Calculated properties

HSE06 hybrid DFT run on an O vacancy with 2 N in place of 2 O beside it near the interface of monoclinic HfO2(001) on amorphous SiO2, 0.2 Å into the monoclinic HfO2 from interface 1 (remark: one site in one model; involves a charge at which two N have bonded as N2 or its anion; the defect moves or rebonds away from this site; this method missed its lab check) finished: isotropic N-14 hyperfine coupling constant of the atom with the largest spin density, charge state +3 = 36.3 MHz
r2SCAN meta-GGA run on rutile GeO2 in P42/mnm, W on Ge's site, charge +1, 1 unpaired electron finished: distance of the tungsten atom from its nominal lattice position = 0.00 Å
binary-encounter-Bethe (BEB) theory on G0W0 levels//ωB97X-D3(BJ) run on gaseous StBu, name: tert-butanethiyl radical (remark: not checked against measurements) finished: Maxwellian EII rate coefficient at kT_e = 2 eV = 4.3e-16 m³/s, Maxwellian EII rate coefficient at kT_e = 3 eV = 3.4e-15 m³/s, Maxwellian EII rate coefficient at kT_e = 5 eV = 2.2e-14 m³/s, Maxwellian EII rate coefficient at kT_e = 10 eV = 1.1e-13 m³/s
r²SCAN + transition-state theory with a kT/h prefactor run on regular Hf-O bond near the interface of the (100) face of orthorhombic Hf0.5Zr0.5O2 on amorphous SiO2, 0.2 Å into the orthorhombic Hf0.5Zr0.5O2 from interface 1, total charge 0, reaction: among the atoms of Hf-O + HF, a step that breaks Zr-O, Hf-O, Hf-O, Hf-O, Si-O and F-H and forms Zr-O, Hf-O, Hf-O, Si-F and O-H (remark: one path at one site in one model; a more direct path may be much lower; an end point may not be fully relaxed; not checked against measurements) finished: common logarithm of the forward rate coefficient in s⁻¹, with zero-point correction, at 125 °C = -4.8, common logarithm of the forward rate coefficient in s⁻¹, with zero-point correction, at 400 °C = 2.7
LAK on r²SCAN geometries run on amorphous InGaO_x (In/Ga = 1/2), In atom (bonded to 5 O; to 6 O without the defect; 2.49 Å from the defect) at an O vacancy (charge +2; the missing O was bonded to 2 In and 1 Ga; nearest metals In at 2.1 Å, Ga at 2.2 Å, In at 2.5 Å, In at 2.9 Å and In at 3.1 Å) (remark: such values missed their lab check, which had only other elements; a learned potential made the glass; includes a lasting rearrangement of the glass) finished: quadrupole coupling constant C_Q of ¹¹⁵In = 316 MHz
binary-encounter-Bethe (BEB) theory on G0W0 levels//ωB97X-D3(BJ) run on gaseous SnMeEt, name: ethyl(methyl)tin (remark: not checked against measurements) finished: electron ionization (EI) cross-section peak energy = 62 eV
r²SCAN-D4//ωB97X-D3(BJ) run on gas-phase reaction TaF5 + CH3CH2OH → Ta(CH3CH2O)F4 + HF (remark: the same calculation in ωB97M-V missed its lab check on transition metals' reaction enthalpies) finished: reaction enthalpy ΔH_r (298 K) = 10.0 kJ/mol
HISS run on vacant Si site near the interface between a pseudomorphic Si0.75Ge0.25 layer and its Si(001) substrate, distance from interface 1 into the Si: 3.4 Å (remark: one site in one model; the same calculation in HSE06 missed its lab check) finished: -1/-2 trap level above the Si0.75Ge0.25 valence band edge = 0.93 eV